{"formula": "CaLaO(BO3)", "sg": "R3, rhombohedral", "xc": "r2SCAN meta-GGA", "crystallographic density Dx [g cm⁻³]": 4.36, "energy relative to the most stable decomposition products [meV/atom]": 50, "cohesion energy [eV per atom]": 6.64}
{"formula": "Ba3Sc2O5S", "sg": "P4/mmm, tetragonal", "xc": "r2SCAN meta-GGA", "crystallographic density Dx [g cm⁻³]": 5.19, "energy relative to the most stable decomposition products [meV/atom]": -3, "cohesion energy [eV per atom]": 6.11}
{"formula": "intermetallic TiCu2Zn", "sg": "Fm-3m, cubic", "xc": "r2SCAN+rVV10", "magnetization M [μB per atom]": 0.00}
{"formula": "potassium yttrium oxide (KYO2)", "sg": "P63/mmc, hexagonal", "xc": "HSE06 hybrid DFT", "computed minimum direct band gap [eV]": 5.71, "crystallographic density Dx [g cm⁻³]": 4.14, "energy relative to the most stable decomposition products [meV/atom]": -122}
{"formula": "Dy4MgO4Cl6", "sg": "R-3m", "xc": "HSE06 hybrid DFT", "remark": "4f levels left out", "computed minimum direct band gap [eV]": 6.33}
{"formula": "lanthanum silver oxide (LaAgO2)", "sg": "P3m1, trigonal", "xc": "r2SCAN meta-GGA", "crystallographic density Dx [g cm⁻³]": 6.64, "cohesion energy [eV per atom]": 5.36}
{"formula": "zinc beryllium telluride (ZnBeTe2)", "sg": "Pmc21, orthorhombic", "xc": "r2SCAN+rVV10", "E_form [eV per atom]": -0.48}
{"formula": "IrOsO2Br4", "sg": "C2/m, monoclinic", "xc": "optB86b-vdW", "cell volume per atom [A^3/atom]": 20.9}
{"formula": "KBrCl4", "sg": "I4/mcm, tetragonal", "xc": "HSE06 hybrid DFT", "computed energy band gap [eV]": 3.22}
{"formula": "Ba2LuSbO6", "sg": "Fm-3m", "xc": "r2SCAN meta-GGA", "effective mass of electrons [m₀]": 0.38}
{"formula": "HfBr", "sg": "R-3m", "xc": "rev-vdW-DF2", "crystallographic density Dx [g cm⁻³]": 8.90, "energy relative to the most stable decomposition products [meV/atom]": -101, "density of states at the Fermi level [per eV per atom]": 0.14}
{"formula": "Lu3Sc2Ga3O12 garnet", "xc": "r2SCAN, of the electrons alone, at long wavelengths", "n": 1.988, "birefringence": 0.000}